DFT-PBEsol gives Rb2Au6P2IBr [P3m1] (SL with (m, n) = (1, 1)) an enthalpy of formation of -0.28 eV/atom.
DFT (LDA) gives CoNi3Al8 [C2/m] an enthalpy of formation of -0.45 eV/atom.
DFT-PBEsol predicts that Ru2Co2Zn2SiGe [P-4m2] (SL with (m, n) = (2, 2)) has an enthalpy of formation of -0.28 eV/atom.
DFT (LDA) predicts that Ga4PAsBiSb [Cm] (SL with (m, n) = (1, 1)) (remark: doubtful: it includes the strain energy of another functional's geometry) has an enthalpy of formation of -0.11 eV/atom.